Calculated properties

Task: estimate the LC-ωPBE-D3(BJ)/SMD//B3LYP-D4 result for Si–N bond cleavage by H2O, aided by H₂PO₄⁻(aq), in the Si(NH₂)₂F-NHSiH₃ cluster model of silicon nitride (3 added explicit waters, c(etchant) = 1 mol/L, along the associative path) (remark: this method missed its lab check; ωB97M-V's Si-N barriers are far below those from measured etch rates).
Answer: Gibbs free energy barrier at 25 °C (largest rise from the reactants or any preceding minimum) 37.6 kJ/mol and log10 of the per-bond transition state theory rate in s⁻¹ at 25 °C in 1 M etchant 6.2

Q: What does LC-ωPBE-D3(BJ)/SMD//B3LYP-D4 give for the aqueous cleavage of the Si-O bond of SiF2-O in the ring SiF2O(SiH2O)3 (a cluster model of SiO2) by F⁻ (explicit solvation by 3 further H2O, 1 mol dm⁻³ etchant, associative mechanism as an alternative to the lowest route found) (remark: this method missed its lab check)?
A: The Gibbs free energy barrier at 25 °C (largest rise from the reactants or any preceding minimum) is 47.0 kJ/mol.

Task: estimate the r2SCAN-D4/SMD//B3LYP-D4 result for the B-O bond-breaking reaction of water with the borosilicate glass model B(OH)₂-OSi(OH)₃ in aqueous solution (aided by HF) (3 added explicit waters, c(etchant) = 1 mol/L, along the associative path) (remark: this method missed its lab check).
Answer: Gibbs free energy barrier at 25 °C (largest rise from the reactants or any preceding minimum) 43.6 kJ/mol and log10 of the per-bond transition state theory rate in s⁻¹ at 25 °C in 1 M etchant 5.1

Task: estimate the LC-ωPBE-D3(BJ)/SMD//B3LYP-D4 result for the aqueous-phase reaction of HF₂⁻ with Ge(GeH₃)₂F-GeH₃ (Ge cluster model) that breaks the Ge-Ge bond (explicit solvation by 3 further H2O, 1 mol dm⁻³ etchant, direct mechanism involving no adduct, as an alternative to the lowest route found) (remark: this method missed its lab check; ωB97M-V's barriers for Ge and SiGe are far above those from measured etch rates).
Answer: Gibbs free energy barrier at 25 °C (largest rise from the reactants or any preceding minimum) 155.2 kJ/mol

Q: What does ωB97M-V/C-PCM//B3LYP-D4 give for aqueous-phase scission of the indium–nitrogen bond in In(OH)₂(H₂O)-NH₂ (a molecular model for InN) by HCl (with 3 extra waters treated explicitly, 1 mol L⁻¹ preassembled etchant, metal first coordinates the incoming group) (remark: this method missed its lab check; the metal has fewer neighbors than in many solids, so may react far more easily than its film; the metal may hold too few waters; ωB97M-V's barriers on metals are below measured ones)?
A: The Gibbs free energy barrier at 25 °C (largest rise from the reactants or any preceding minimum) is 49.2 kJ/mol and the log10 of the Eyring rate constant per bond (s⁻¹) at 25 °C and 1 M preassociated etchant is 4.2.

Q: What does LC-ωPBE-D3(BJ)/SMD//B3LYP-D4 give for H₃PO₄-facilitated water attack on cluster-modeled SiO₂ (Si(OSiH₃)₂Cl-OSiH₃) with Si-O bond rupture in an aqueous medium (explicit solvation by 3 further H2O, 1 mol dm⁻³ etchant, associative mechanism as an alternative to the lowest route found) (remark: this method missed its lab check; a structure keeps a stray imaginary mode)?
A: The Gibbs free energy barrier at 25 °C (largest rise from the reactants or any preceding minimum) is 79.3 kJ/mol.

Task: estimate the ωB97M-V/C-PCM//B3LYP-D4 result for the aqueous cleavage of the Si-O bond of SiF3-OB(OH)3⁻ (a cluster model of borosilicate glass) by water (helped by H3PO4) (3 added explicit waters, c(etchant) = 1 mol/L, along the associative path) (remark: this method missed its lab check).
Answer: Gibbs free energy barrier at 25 °C (largest rise from the reactants or any preceding minimum) 32.1 kJ/mol and log10 of the per-bond transition state theory rate in s⁻¹ at 25 °C in 1 M etchant 7.2

Q: What does DLPNO-CCSD(T)/CBS//B3LYP-D4 plus ωB97M-V/SMD solvation give for Ge-Si bond breaking by H2O in the water-solvated GeH₂(OH)-SiH₃ cluster model of SiGe (model with 3 extra explicit waters, reacting directly in pure water without forming an adduct) (remark: this method missed its lab check; ωB97M-V's barriers for Ge and SiGe are far above those from measured etch rates)?
A: The Gibbs free energy barrier at 25 °C (largest rise from the reactants or any preceding minimum) is 182.3 kJ/mol and the log10 of the pseudo-first-order Eyring rate constant per bond in s⁻¹ at 25 °C in pure water is -19.1.